Simulation summary

Ta4WSe10 (Cm), sheet, 2 layers
functional: DFT (LDA)
work function φ: 5.6 eV